Calculated properties

the reaction CH2NC(CH3)NC* → CHNC(CH3)NC* + H* on Ru(10-15) | optB88-vdW//rev-vdW-DF2 (remark: not checked against measurements) | energy of reaction with all species adsorbed separately -0.07 eV